First-principles data

According to HSE06, the rhombohedral B4C(0001) surface (top layer a half layer of C, then 3 B, from the bulk band edges) has a VBM depth below vacuum of 6.68 eV.

According to r²SCAN with HSE06 band edges, F substituting for O (F_{O}) in Ag2CO3 in No. 11 (4f site at (0.29, 0.63, 0.41), in equilibrium with the decomposition phases) (remark: further charges may be stable) has a formation energy with the Fermi level at midgap of 1.70 eV.

At the r²SCAN with HSE06 band edges level, a vacant Sr site (Va_{Sr}) in SrMg3SiN4 in No. 88 (remark: further charges may be stable) shows a zero-phonon line for electron capture in charge state -1 of 2.80 eV, a d_FC (electron capture, initial charge state -1) of 0.56 eV, an average phonon energy ⟨ħω⟩ for electron trapping at a defect of charge -1 of 68 meV, a lower bound to the Huang-Rhys S factor for electron capture at a centre in charge state -1 of 8.3, a classical barrier for electron capture by multiphonon emission at a center of charge -1 of 2.22 eV and a peak photon energy emitted if electron capture by the -1 charge state is radiative of 2.24 eV.

According to HSE06, the Sc2ZrMoO8(010) surface in No. 65 (top layer 2 O, then Sc2ZrMoO4, from the bulk band edges) has an electron affinity χ of 4.92 eV.

At the HSE06 level, a S interstitial (S_{i}) in ordered ZnTe0.5S0.5 in No. 8 (remark: further charges may be stable) shows a (2−/0) defect level above the top of the valence band of 1.96 eV and a (2−/0) defect level below the bottom of the conduction band of 0.14 eV.

According to r²SCAN+rVV10, TlBiSnS3 in P21/m has an exfoliation energy of 35.8 meV Å⁻², an energy of exfoliation of 98 meV atom⁻¹, a rigid-layer exfoliation energy of 44.6 meV Å⁻² and a monolayer ionization potential of 4.99 eV.

According to r2SCAN, the YCu4Al8(100) surface in No. 139 (top layer a half layer of Al, then Al and 4 Cu) has a workfunction of 4.48 eV.

According to HSE06, a nitrogen–silicon divacancy (Va_{N}–Va_{Si}) in sinoite (Si2N2O) (remark: v_N–v_Si(-1) can rearrange into a lower defect; v_N–v_Si can rearrange into a lower defect; v_N can rearrange into a lower defect; the host may rearrange around v_Si(-2); v_Si can rearrange into a lower defect) has a pairing energy for (Va_{N}-Va_{Si})′ formed from Va_{N}^{•} + Va_{Si}′′ (energy released on pairing) of 5.15 eV.

According to r2SCAN, the (100) surface of B2 TiCo in Pm-3m (ending in half a plane of Co over Ti) has a mean in-plane tensile surface stress of 1.9 N/m.

At the r²SCAN+U level, the AgCoF5(001) surface in No. 15 (top layer a half layer of F, then F and F) shows a surface energy γ of 0.44 J m-2.

At the r²SCAN+rVV10 level, the CuHg2AlSe4(102) surface in No. 82 (top layer Se, then CuHg2AlSe2, from the bulk band edges) shows a VBM depth below vacuum of 5.29 eV.

At the r²SCAN+rVV10 level, the (0001) surface of As2Te2Se in R-3m (ending in Te over As) shows a cleavage energy of 21.9 meV Å⁻² and a mean in-plane tensile surface stress of 0.2 N/m.

According to r²SCAN with HSE06 band edges, F substituting for S (F_{S}) in tetragonal PtS (under the most favorable growth conditions for the defect) has a formation energy with the Fermi level at midgap of 1.30 eV.

According to r²SCAN+rVV10, PuBrCl in No. 156 has an exfoliation energy of 14.5 meV Å⁻², an energy of exfoliation of 62 meV atom⁻¹, a monolayer density of states at the Fermi level of 0.48 per eV per atom and a vacuum level difference between the two sides of the monolayer of 0.07 eV.

At the HSE06 level, a Dy interstitial (Dy_{i}) in RbDyS2 in No. 166 (remark: 4f levels left out) shows a (2+/3+) defect level above the top of the valence band of 2.33 eV, a (2+/3+) defect level below the bottom of the conduction band of 0.86 eV, a (+/2+) defect level above the top of the valence band of 2.59 eV, a (+/2+) defect level below the bottom of the conduction band of 0.60 eV, a (0/+) defect level above the top of the valence band of 3.08 eV and a (0/+) defect level below the bottom of the conduction band of 0.11 eV.

At the r²SCAN with HSE06 band edges level, Cd on Hg's site in HgCd2O3 in R-3m (in equilibrium with the phases into which the crystal would decompose) shows an E_f(q = 0, E_F = E_VBM) of 1.06 eV.